We ran LDA on KEuGeS4 in P21 and found that its spin moment of Eu is 6.45 μB. When rock-salt EuSe is calculated with r2SCANh, the spin moment of Eu is 6.90 μB. Measurements on EuSe (Fm-3m) find an ordered moment of 6.96 μB (NaCl type, for Eu, extrapolated to 0 K).